First-principles data

Ta at the Σ3 (112)[1-10] symmetric tilt grain boundary (coherent twin) in bcc Mo, substituting for Mo, 2.74 solute atoms per nm²
functional: PBEsol + Landauer transport
remark: the same calculation in r2SCAN missed its lab check on pure metals' clean boundaries; the solute hardly binds there; the solute's site lies off the boundary plane; may not be converged
specific resistance added to the clean boundary's: 0.063 fΩ m²
specific resistance: 0.711 fΩ m²
mean electron reflection probability: 46.8 %
Landauer conductance per area: 0.6586 ×10¹⁵ S/m²

a Si dangling bond (backed by three C) with added OH near the interface of SiO2 on the polar faces of 4H-SiC, 0.8 Å into the 4H-SiC from interface 1, the Si face, (0001), of 4H-SiC against SiO2
functional: HSE
remark: one site in one model; the site was built around H, so may be tight; a lower structure may be missing; not checked against measurements
passivation reaction energy (negative if exothermic) exchanging atoms with O2 molecules and H2 molecules (Fermi level at mid-gap of 4H-SiC): -4.14 eV
passivation reaction energy (negative if exothermic) from H2O, releasing 1/2 H2 (Fermi level at mid-gap of 4H-SiC): -1.52 eV

adsorbate-free bixbyite In2O3(111), etch step CHF3(g) → CHF2 (on 1 O) + F (on 2 In) (CHF3 breaking its C-F bond), simulation cell of 1.78 nm²
functional: transition-state theory on rev-vdW-DF2//r2SCAN+rVV10
remark: not checked against measurements
log10 of the rate of crossing the barrier in s⁻¹ (from the gas at 1 Torr, per free site, 25 °C): -18.1
log10 of the rate of crossing the barrier in s⁻¹ (from the gas at 1 Torr, per free site, 250 °C): -9.0
log10 of the rate of crossing the barrier in s⁻¹ (from the gas at 1 Torr, per free site, 600 °C): -3.9
log10 of the rate constant of crossing the barrier in s⁻¹ (from the adsorbed state, 25 °C): -14.4
log10 of the rate constant of crossing the barrier in s⁻¹ (from the adsorbed state, 250 °C): -2.4
log10 of the rate constant of crossing the barrier in s⁻¹ (from the adsorbed state, 600 °C): 4.1

gas-phase ligand exchange Ir(MeCp)(cod) + AlH3 → IrH(cod) + AlH2(MeCp), cod: 1,5-cyclooctadiene
functional: ωB97M-V//ωB97X-D3(BJ)
Eckart tunneling factor at the highest transition state (100 °C): 1
Eckart tunneling factor at the highest transition state (200 °C): 1
Eckart tunneling factor at the highest transition state (300 °C): 1
Eckart tunneling factor at the highest transition state (400 °C): 1

an extra O atom in amorphous TaC, mean over cells
functional: r²SCAN
remark: not checked against measurements; a learned potential made the glass
zero-point correction to the activation energy of permeation (from triplet O2 gas): 0.03 eV

vicinal 4H-SiC(000-1) surface with bilayer steps and H termination, reaction SiCl2(g) + H* → SiHCl2* (insertion in a surface bond) at a surface Si atom at a step's edge, A = 2.62 nm² per surface cell
functional: rev-vdW-DF2//r2SCAN+rVV10
remark: not checked against measurements
adsorption energy before reaction (negative if bound): -0.70 eV
reaction energy (from the separated reactants to the product): -1.43 eV

gas-phase dissociative electron attachment e⁻ + CF3CHFCF3 → i-C3F7 + H⁻, parent molecule: 1,1,1,2,3,3,3-heptafluoropropane
functional: PBE0-D3(BJ)//ωB97X-D3(BJ)
remark: not checked against measurements
thermochemical threshold energy at 0 K: 3.55 eV

ZrCl4 adsorbed on the clean anatase TiO2(101) surface, molecular adsorbate, areal density 0.86 nm⁻²
functional: RPBE-D3//r2SCAN+rVV10
remark: not checked against measurements
adsorption energy (negative if bound): -1.64 eV

ZnEt2 adsorbed on bare Ru(0001), coverage 0.63 per nm², reacted: split into ZnC2H5 (on Ru) and C2H5 (on Ru), 1 Zn-C bond opened
functional: vdW-DF2
shortest bond from adsorbate C to surface Ru: 2.24 Å

gas-phase reaction CH3C(O)CHO → OCHCO + CH3
functional: PBE0-D3(BJ)
remark: not checked against measurements
reaction enthalpy at 298 K: 328.0 kJ/mol
reaction entropy at 298 K and 1 bar: 162 J/(mol K)

O vacancy near the interface of SiO2 on relaxed Si0.25Ge0.75(001), 0.1 Å into the Si0.25Ge0.75 from interface 1, total charge 0, reaction: Si-Si + H2 → Si-H + H-Si
functional: RPBE
remark: one path at one site in one model; not checked against measurements
energy of the transition state relative to the neutral site alone and H2 in the gas: 2.49 eV
energy of the final state relative to the neutral site alone and H2 in the gas: 0.95 eV

TiN(100) (bare) versus OH-terminated a-SiO2 at 4.1 per nm², initial uptake of tricarbonyl(cycloheptatriene)molybdenum after the inhibitor butylphosphonic acid (100 Pa; a full layer wherever it stays), precursor gas at 10 Pa
functional: transition-state theory on rev-vdW-DF2//r2SCAN+rVV10 (no better than guessing on published processes)
remark: this method missed its lab check on sticking probabilities; first steps on ideal surfaces, not a film's selectivity; one patch of a glass that a learned potential made; the slab has a lower form; this approach missed its lab check on selectivity; uptake on SiO2 is rough; uptake on TiN(100) is rough
log10 of the uptake rate on TiN(100) over that on SiO2 (150 °C): -93.0
log10 of the uptake rate on TiN(100) over that on SiO2 (250 °C): -75.8
log10 of the uptake rate on TiN(100) over that on SiO2 (350 °C): -64.0

PtAl2 (platinum dialuminide) (space group Fm-3m), fluorite structure, uniaxial tension along [100], all other stress components relaxed
functional: r²SCAN
remark: not checked against measurements; in r2SCAN an instability sets in before the peak
engineering tensile strain at the peak stress: 55 %

isolated neutral Li–Sb atom pair, lowest-energy electronic state found
functional: scalar-relativistic r2SCAN
energy of the next electron configuration found above the lowest (1.3 Å apart): 0.96 eV
energy of the next electron configuration found above the lowest (1.4 Å apart): 0.50 eV
energy of the next electron configuration found above the lowest (1.5 Å apart): 0.01 eV
energy of the next electron configuration found above the lowest (1.6 Å apart): 0.45 eV
energy of the next electron configuration found above the lowest (1.8 Å apart): 0.34 eV
energy of the next electron configuration found above the lowest (2 Å apart): 0.12 eV

Ir (iridium) (space group Fm-3m), (243) surface, stepped surface with (111) terraces, unreconstructed
functional: LDA on rescaled PBEsol geometries
remark: not checked against measurements
surface energy: 3.30 J/m²

reaction Ti(CH3)Cp2* → Ti(CH3)(Cp)* + (Cp)* on Si-terminated C54-TiSi2(111)
functional: r2SCAN+rVV10//rev-vdW-DF2
remark: this method puts whole depositions too far uphill; the surface itself rearranges
reaction energy (each species adsorbed separately): 0.29 eV

isolated neutral Al–Sb atom pair, ΔE = E_pair − ΣE_atom, lowest electronic state identified
functional: scalar-relativistic ωB97M-V
remark: not checked against measurements
interaction energy (2 Å apart): 0.356 eV
interaction energy (2.2 Å apart): -1.093 eV
interaction energy (2.4 Å apart): -1.660 eV

monoclinic hafnium oxide, point defect Fe_{Hf}, charge +2, spin 3, about C1 symmetry, nucleus: Fe with 6 O at 1.80 to 2.21 Å, part of the defect and with the most spin
functional: HSE
remark: transition-metal guests' couplings missed their lab check; a lower, rearranged state exists; the orbital term is left out, and may be large
isotropic ⁵⁷Fe hyperfine coupling a: -9.11 MHz
axial ⁵⁷Fe hyperfine coupling b (A∥ = a + 2b): 2.18 MHz

α-MoSi2 (space group I4/mmm), Be on Mo's site
functional: GGA-PBEsol
remark: not checked against measurements
change in formation energy at a hydrostatic volume change of -1.5%: -21 meV
change in formation energy at a hydrostatic volume change of +1.5%: 11 meV
change in formation energy at -2% biaxial strain in the (001) plane: -21 meV
change in formation energy at +2% biaxial strain in the (001) plane: -130 meV
change in formation energy at -1% strain under uniaxial stress along [100]: -4 meV
change in formation energy at +1% strain under uniaxial stress along [100]: -23 meV

isolated neutral Na–Au atom pair, collision treated classically, repulsive wall only, lowest state found, as a function of relative translational energy
functional: scalar-relativistic MP2
remark: not checked against measurements; less sure, as one determinant describes the pair poorly
momentum-transfer cross section (at 100 eV): 3.81 Å²
momentum-transfer cross section (at 300 eV): 2.29 Å²
momentum-transfer cross section (at 1000 eV): 1.18 Å²

a-C:H (36 at.% H, C96H54), one triplet O2 molecule, transition state at the bottleneck of one cell, ring of 23 C atoms, centered 1.54 Å from the nearest atom of the unperturbed glass, shortest contact O–H 2.02 Å
functional: r2SCAN+rVV10
remark: the glass is a bond-switching model; the search can miss sites where the gas takes an electron or reacts; the top is approximate, as no saddle converged
Bader charge of the molecule: -0.23 e
share of the free molecule's spin that stays on it: 0.87
bond length in the molecule: 1.246 Å
largest displacement of an atom of the glass: 0.69 Å
strain energy of the glass: 0.62 eV

beta-silicon nitride (space group P6_3/m), point defect v_{Si}, charge -4, atom: Si with 4 N at 1.58 to 1.81 Å, part of the defect
functional: PBEsol ΔSCF on r2SCAN geometries
remark: such values missed their lab check; the frozen core may make Si's shifts 10 to 20% too large
core-level Si 2p binding-energy shift (relative to the perfect crystal): -2.80 eV

Te on S's site in free-standing monolayer GaS
functional: HSE
most stable charge with Fermi level in mid gap: 0.00 e
only stable charge: 0.00 e

amorphous In-Zn-O with In:Zn = 1:1, In atom (bonded to 5 O; 3.25 Å from the defect) at interstitial H (charge -1; as a hydroxyl; nearest metals Zn at 2.4 Å, Zn at 2.6 Å, Zn at 2.7 Å, Zn at 2.7 Å and Zn at 2.9 Å)
functional: r²SCAN
remark: such values missed their lab check, which had only other elements; a learned potential made the glass; it may ionize in a larger cell; metals trap two of the electrons, and in HSE06 such forms are almost never as stable as charge +1; includes a lasting rearrangement of the glass
quadrupole coupling C_Q of ¹¹⁵In: -195 MHz
field-gradient asymmetry η: 0.59

fourth intermediate in the aqueous cleavage of the Si-N bond of Si(NH2)F2-NH2 (a cluster model of silicon nitride) by HF with H3O⁺, 3 further explicit waters, etchant at 1 mol/L, its parts already together, associative path; at this point: adduct
functional: ωB97M-V/SMD//B3LYP-D4
Si-N Wiberg bond order (bond to the leaving group): 0.47
intrinsic atomic orbital charge on the central Si: 1.95 e
intrinsic atomic orbital charge on the leaving N: -0.76 e
Si-O Wiberg bond order (new bond): 0.45

Ta5Ge3B (space group P63/mcm), r2SCAN structure
functional: GGA-PBEsol
mean Fermi velocity: 4.30 ×10⁵ m/s

Si2N2O (disilicon dinitride oxide) (space group Cmc2_1), point defect Al_{Si}, lowest-energy structure taken separately for each charge
functional: HSE
remark: the supercell may bias an open shell's anisotropy; not checked against measurements
transition level above the valence band top at a hydrostatic volume change of -1.5% (0/-1): 0.792 eV
transition level above the valence band top at a hydrostatic volume change of +1.5% (0/-1): 0.737 eV
transition level above the valence band top at -2% biaxial strain in the (001) plane (0/-1): 0.891 eV
transition level above the valence band top at +2% biaxial strain in the (001) plane (0/-1): 0.706 eV
transition level above the valence band top at -1% strain under uniaxial stress along [100] (0/-1): 0.783 eV
transition level above the valence band top at +1% strain under uniaxial stress along [100] (0/-1): 0.740 eV

atomic H adsorbed on TiN(111), with a full layer of NH in the places of the next N, coverage of 1.08 nm⁻²
functional: rev-vdW-DF2
remark: an idealized termination
shortest bond from adsorbate H to surface N: 1.03 Å

w-ZnO:Cd with Cd at 41.7% of cation sites, fully relaxed, single Zn28Cd20O48 SQS
functional: r2SCAN+rVV10
remark: not checked against measurements
lattice constant a: 3.380 Å
lattice constant c: 5.392 Å

Cl atom transfer from adsorbed Ta(CH3)3Cl to the Si-terminated TaSi2(10-12) surface, leaving Ta(CH3)3*
functional: harmonic transition-state theory on rev-vdW-DF2
remark: this method missed its lab check on barriers; the surface itself rearranges
log10 of the backward rate constant in s⁻¹ (300 °C, per site at unit coverages): 3.4

ZrO2 (polar orthorhombic, No. 29) doped with Y and Nb on 6.25% and 6.25% of the cation sites respectively, stress-free, one Zr28Y2Nb2O64 SQS, homogeneous ferroelectric reversal, oxygen shifting across the cation planes via the Pbcm phase
functional: r²SCAN
remark: the same calculation in r2SCAN+rVV10 missed its lab check; real films switch at far lower fields
intrinsic coercive field from the path's steepest slope (forward): 14.3 MV/cm
intrinsic coercive field from the path's steepest slope (backward): 14.2 MV/cm

GeFCl2⁻ formation by electron attachment to gas-phase GeHFCl2 with loss of a neutral hydrogen atom
functional: ωB97M-V//ωB97X-D3(BJ)
remark: not checked against measurements
thermochemical threshold energy at 0 K: -0.50 eV